Computed values

## a-InGaZnO₄, H atom (neighbours Ga at 1.61 Å (which has 3 O), Zn at 1.75 Å (3 O); nearest O at 2.53 and 2.66 Å) at interstitial H (charge -1; as H on metal; nearest metals Ga at 1.6 Å, Zn at 1.7 Å, In at 2.9 Å, Zn at 3.0 Å and Zn at 3.5 Å)
LAK on r²SCAN geometries results
remark: such values missed their lab check, which had only other elements; a learned potential made the glass; usually not the lowest form at this charge; includes a lasting rearrangement of the glass
quadrupolar coupling C_Q(²H): 0.058 MHz
ηQ: 0.60